Calculated properties

Cd1 S2 Sn1 (space group #160) was studied in PET-OMAD-S+D3(BJ) (machine-learned potential), where its enthalpy of formation equals -0.38 eV/atom. Within GGA-PBE, a 2D slab of Ge1 S2 Se2 Sn1 is found to have an enthalpy of formation of -0.26 eV/atom.